Calculated properties

TaMoReS6 (space group Cm), two-dimensional crystal, 1 monolayer
functional: HSE06+D3
ionization energy: 6.02 eV